Simulation summary

* otherwise pristine 2×1-reconstructed silicon (001) surface, band of the Ge-H stretch of GeH bonded to three Si (one mode per cell) at the reacting site before the step H* + H* → H2(g) (at the two atoms of one dimer (Si-H and Ge-H)), 2.4 nm² cell: rev-vdW-DF2 (remark: not checked against measurements) out-of-plane IR intensity per cell 19 km/mol
* a-SiO2 surface at a coverage of 4.1 OH/nm², band of the umbrella of CH3 bonded to Si (3 modes per cell) at the reacting site after the step O-H* + SiMe3Cl → O-SiMe3* + HCl, 1.5 nm² cell: r2SCAN+rVV10 (remark: not checked against measurements; one small patch, and a learned potential made the glass; the product may have lower forms) out-of-plane IR intensity per cell 32 km/mol